First-principles data

r2SCAN+rVV10 gives a free-standing (001) film of 6 cation layers cut from polar orthorhombic (Pca21) Hf0.5Zr0.5O2 (polar axis c, Hf and Zr in alternate planes, 1×2 cell, with 2 × (OH⁻ added on the positive face and H⁺ added on the negative face), doped with 1 La for Hf and 1 F for O per 53 Å² cell, dopants in the outermost cation layer at the polarization's negative face) (remark: not checked against measurements) a lanthanum dissolution energy (hexagonal La₂O₃ + HF in, monoclinic HfO₂ + H₂O out) of -2.832 eV per La.
PBEsol on r2SCAN+rVV10 geometries gives a free-standing (0001) film of 7 cation layers cut from wurtzite (P63mc) AlN (2×2 cell, with 3 × (OH⁻ added on the positive face and H⁺ added on the negative face), doped with 1 La for Al per 33 Å² cell, dopants in the outermost cation layer at the polarization's negative face) (remark: not checked against measurements; includes a lasting rearrangement of the host) a solution energy (taking up rock-salt LaN and giving off wurtzite AlN) of 1.462 eV per La.